DFT results

optB88-vdW//rev-vdW-DF2 run on Co(CH3CH(CH3)NCHCHNC(CH3)CH3) fragment adsorbed on the (110) surface of CoAl terminated by both aluminum and cobalt (remark: the same calculation in rev-vdW-DF2 missed its lab check) finished: formation energy (against Co(s), CH4(g), NH3(g) and H2(g)) = 6.78 eV
HSE06 run on interstitial O in amorphous In-Ga-Zn oxide (In:Ga:Zn = 4:2:3), at a site where it rests at charge 0 as a peroxide ion, with O bonded to Zn at 1.91 Å, In at 2.18 Å, and O bonded to In at 2.22 Å, In at 2.28 Å, In at 2.31 Å, Fermi level at the conduction band minimum, against ½O2 (remark: a learned potential made the glass; not checked against measurements, and a related check on crystals missed; one site in one model) finished: formation energy (charge 0) = 1.04 eV, formation energy (charge -2) = -1.12 eV
rev-vdW-DF2 run on Ti(CH3C(CH3)O) fragment adsorbed on the (100) surface of TiN terminated by both nitrogen and titanium (remark: this method missed its lab check) finished: formation energy (against Ti(s), CH4(g), H2O(g) and H2(g)) = 2.46 eV
r2SCAN run on an interstitial O2 molecule in amorphous In-Ga-Zn oxide (In:Ga:Zn = 4:1:1), at a site beside a void where it rests at charge 0 as a triplet O2 molecule, with O bonded to no metal, and O bonded to no metal, Fermi level at the conduction band minimum, against O2 gas (remark: a learned potential made the glass; not checked against measurements, and a related check on crystals missed; without dispersion; one site in one model) finished: formation energy (charge 0) = 0.21 eV, formation energy (charge -1) = -0.12 eV
HISS run on interstitial O near the Si(001)/Si4O5N2 interface, 0.5 Å into the amorphous Si4O5N2 from interface 2, bonded to 2 Si at charge 0, Fermi level at the VBM of Si, against O2 molecules (remark: one site in one model; the defect moves or rebonds away from this site; not checked against measurements) finished: formation energy (charge 0) = -4.24 eV
optB88-vdW//rev-vdW-DF2 run on RhCl on the (111) surface of rhodium precovered with 6.0 oxygen atoms per nm², 1.01 nm² cell (remark: the same calculation in rev-vdW-DF2 missed its lab check on clean surfaces) finished: formation energy (against Rh(s), HCl(g) and H2(g)) = 0.25 eV, change in adsorption energy from the clean surface (positive if weaker) = 0.13 eV
DD-PBE0 run on Cl interstitial in 1:2:1 (In:Ga:Zn) amorphous In-Ga-Zn oxide, at a site where it rests at charge -1 as a chloride ion, with Cl bonded to In at 2.57 Å, In at 2.82 Å, Fermi level at the conduction band minimum, against ½Cl2 (remark: a learned potential made the glass; not checked against measurements; one site in one model) finished: formation energy (charge -1) = -1.59 eV
HSE06 run on vacant O site near the boundary between non-crystalline ZrO2 and non-crystalline Al2O3, 1.8 Å into the amorphous ZrO2 from interface 1, at a site bonded to 4 Zr, Fermi level at the VBM of amorphous ZrO2, against O2 molecules (remark: one site in one model; a lower structure may be missing; not checked against measurements) finished: formation energy (charge +2) = -3.45 eV
r2SCAN run on interstitial Cl in amorphous In-Ga-O with an In/Ga atomic ratio of 2/1, at a site where it rests at charge -1 as a chloride ion, with Cl bonded to In at 2.47 Å, Ga at 2.70 Å, In at 2.83 Å, Fermi level at the conduction band minimum, against ½Cl2 (remark: a learned potential made the glass; not checked against measurements; one site in one model; includes a lasting rearrangement of the glass) finished: formation energy (charge -1) = -0.16 eV
HSE06 run on interstitial H near the interface of Al2O3 on Si(001), 0.2 Å into the Si from interface 2, the lower (001) face of Si against Al2O3, bonded to 1 O at charge +1, bonded to 1 Si at charge -1, Fermi level at the VBM of Si, against H2 molecules (remark: one site in one model; not checked against measurements) finished: formation energy (charge 0) = 1.22 eV, formation energy (charge -1) = 1.23 eV
optB88-vdW//rev-vdW-DF2 run on Hf(NH2)(HI)I2 on Hf/N-terminated HfN(100) (remark: the same calculation in rev-vdW-DF2 missed its lab check; the program warned about an electronic state) finished: formation energy (against Hf(s), HI(g), NH3(g) and H2(g)) = -7.31 eV
rev-vdW-DF2 run on MoI on the (110) surface of molybdenum (remark: this method missed its lab check; some starts fell apart, so it may be short-lived) finished: formation energy (against Mo(s), HI(g) and H2(g)) = -1.43 eV
RPBE//rev-vdW-DF2 run on Ni(CH3N(CH3)CH2CHN(CH3)CH3)Cl2 adsorbed on Si-terminated NiSi2(111) (remark: the same calculation in rev-vdW-DF2 missed its lab check; some starts fell apart, so it may be short-lived) finished: formation energy (against Ni(s), CH4(g), NH3(g), HCl(g) and H2(g)) = 7.98 eV
RPBE//rev-vdW-DF2 run on CH3CH(CH3)NC(CH3)O adsorbed on Cu(111) (remark: the same calculation in rev-vdW-DF2 missed its lab check) finished: formation energy (against CH4(g), H2O(g), NH3(g) and H2(g)) = 6.00 eV
r2SCAN run on N_O in amorphous In-Zn oxide (In:Zn = 5:1), at an O site originally bonded to Zn at 2.04 Å, In at 2.27 Å, In at 2.32 Å, In at 2.43 Å, In at 2.53 Å, Fermi level at the conduction band minimum, against ½N2 and ½O2 (remark: a learned potential made the glass; not checked against measurements, and a related check on crystals missed; one site in one model) finished: formation energy (charge +1) = 4.64 eV, formation energy (charge -1) = 4.30 eV
r2SCAN run on O interstitial in low-density amorphous InGaZnO4 (4.75 g/cm³), at a site where it rests at charge 0 as a peroxide ion, with O bonded to Ga at 1.86 Å, and O bonded to Zn at 1.97 Å, In at 2.14 Å, Fermi level at the conduction band minimum, against ½O2 (remark: a learned potential made the glass; not checked against measurements, and a related check on crystals missed; a single hole may be bound too weakly; one site in one model) finished: formation energy (charge -1) = 0.02 eV